Computed values

Bi2BrI2Cl3, ultrathin sheet by PET-MAD-S 1.6+D3(BJ) (machine-learned potential) -> energy of mixing from Bi2BrI5 and Bi2BrCl5 as such sheets 6.216 meV/atom
Bi2BrI3Cl2, ultrathin sheet by MS2 (remark: doubtful: it includes the strain energy of another functional's geometry) -> energy of mixing from Bi2BrI5 and Bi2BrCl5 as such sheets 4.545 meV/atom